First-principles data

crystal; symmetry; system; theory; remark; result
Y5Sc3C2N2S4; Cm; -; DFT (PBEsol); -; "density of states within about 0.4 eV of the Fermi level 0.237 states/eV per atom; energy of mixing from Y4CNS2 and Sc4CNS2 in the P2/m structure 32.39 meV/atom"
RhY3Ge3; P-1, #2; -; r2SCAN meta-GGA; -; density of states within about 0.4 eV of the Fermi level 0.511 states/eV per atom
A15 AlMo3; -; ruthenium substitutional on molybdenum, 1-in-24 replacement; DFT (PBEsol); -; density of states within about 0.4 eV of the Fermi level 0.479 states/eV per atom
WNb2HfSi2; Fmm2, #42; -; HSE06 hybrid DFT; -; density of states within about 0.4 eV of the Fermi level 0.476 states/eV per atom
In2Cu2NiPdZr2; P-4m2, #115; silver substitutional on nickel, 1-in-4 replacement; HISS; -; density of states within about 0.4 eV of the Fermi level 0.247 states/eV per atom
Pd5Fe2; C2/c, #15; -; HSE06 hybrid DFT; -; density of states within about 0.4 eV of the Fermi level 0.411 states/eV per atom
Zr3Ti3GeSi2; P31m; -; SCAN; -; density of states within about 0.4 eV of the Fermi level 0.716 states/eV per atom
ThIrSi3; I4mm; neutral Si-on-Ir antisite, 25-atom cell; TASK; -; density of states within about 0.4 eV of the Fermi level 0.364 states/eV per atom
Ti4AgC3; P63/mmc; -; MS-B86bl; -; density of states within about 0.4 eV of the Fermi level 0.431 states/eV per atom
CuAu6V; Pmmm, #47; -; HSE12; -; "density of states within about 0.4 eV of the Fermi level 0.292 states/eV per atom; largest spin moment on one atom 2.626 μB"
RhSb3S8; R-3m, #166; -; r2SCAN+D3(BJ); -; density of states within about 0.4 eV of the Fermi level 0.409 states/eV per atom
Zn5AgCa2; P2_1/m, #11; -; TM; -; density of states within about 0.4 eV of the Fermi level 0.473 states/eV per atom
MoW2NbS8; Imm2, #44; gallium substitutional on tungsten, 1-in-4 replacement; GFN1-xTB (tight binding); doubtful: it relaxed to a cell whose proportions differ from the given one's by over 8%; density of states within about 0.4 eV of the Fermi level 0.571 states/eV per atom
Cu5RuTi6; Cmm2, #35; -; r2SCAN meta-GGA; -; density of states within about 0.4 eV of the Fermi level 0.745 states/eV per atom
Hf7C3; R-3m, #166; neutral hafnium-site vacancy (site 1 of 4), periodic cell with 30 atoms; r2SCAN meta-GGA; -; density of states within about 0.4 eV of the Fermi level 0.614 states/eV per atom
Re3TaS4Te4; R3m, #160; indium substitutional on tantalum, 1-in-4 replacement; r2SCAN+SOC; -; density of states within about 0.4 eV of the Fermi level 0.374 states/eV per atom